DFT results

compound  symmetry  theory  E_form [eV atom⁻¹]
GaHgCdAgTe4  I-4  PET-OMAD-S (machine-learned potential)  -0.23